DFT-r2SCAN predicts that a (113) slab of MgAg6Al3 in P21/m, no. 11 has a surface energy of 0.85 J/m2.
DFT-PBEsol gives the (101) surface of CaTi2O5 in Pmmn a surface energy of 0.91 J/m2.
DFT-r2SCAN gives a (100) slab of Mg5ZrPd6 in Immm, no. 71 a surface energy of 1.22 J/m2.
r²SCAN+rVV10 predicts that the (10-11) surface of CsK2 in P63/mmc has a surface energy of 0.13 J/m2.
DFT-r2SCAN predicts that a (211) slab of TmRuZn in Imma, no. 74 has a surface energy of 1.58 J/m2.
r²SCAN+rVV10 gives a (111) slab of NaYS4 in P4/nbm, no. 125 a surface energy of 0.67 J/m2.
r²SCAN+rVV10 predicts that a (110) slab of AgCuZnSnTe4 in I-4, no. 82 has a surface energy of 0.68 J/m2.
DFT-r2SCAN gives a (301) slab of GdVO3 in Pnma, no. 62 (remark: may be polar) a surface energy of 1.55 J/m2.
r²SCAN+rVV10 gives a (21-31) slab of In6WO12 in R-3, no. 148 (remark: perhaps lowered by a distortion) a surface energy of 1.22 J/m2.
DFT-r2SCAN predicts that a (211) slab of Nb2C in Pnma, no. 62 has a surface energy of 2.93 J/m2.
DFT-r2SCAN predicts that a (301) slab of HfZr4O in C2/c, no. 15 has a surface energy of 1.90 J/m2.
DFT-r2SCAN predicts that a (210) slab of Sc2NiIr5B2 in P4/mbm, no. 127 (no spin) has a surface energy of 2.52 J/m2.